DFT results

In experiments on Si0.5Ge0.5 (alloy, amorphous), the optical gap is 1.45 eV (film, hydrogenated a-Si,Ge:H, about 50 at.% Ge, glow discharge, Tauc plot).
Task: estimate the PBEsol result for GeSi (space group Pmna, No. 53) (strained +4.5% in shear between [100] and [010]) (remark: doubtful: the gap is so narrow that the bands may be crossed or inverted).
Answer: calculated band gap 0.1 eV

Task: estimate the HSE06@PBE result for Ba2O6PbZr (space group Fm-3m, No. 225) (biaxially strained by -3% in the (001) plane, cell otherwise fixed).
Answer: calculated band gap 4.3 eV

Task: estimate the r2SCAN result for C2NbPb2Sn (space group Imm2, No. 44) (external pressure of 3 GPa).
Answer: density of states within about 0.2 eV of the Fermi level 0.649 states/eV per atom

Q: What does PBEsol give for Ge2NiPt3Si2 (space group Pm, No. 6) (+3% (100) biaxial strain)?
A: The density of states within about 0.2 eV of the Fermi level is 0.368 states/eV per atom, the energy relative to the unstrained cell is 15.93 meV/atom and the mean in-plane stress, positive in tension is 5.153 GPa.